Calculated properties

compound	system	method	mean Si-F bond length at the interface with the substrate, added-atom bonds only [Å]
I4/mmm Pt2Si(112) with one adsorbed F atom per cell	surface unit cell of area 137 Å²	r2SCAN	1.61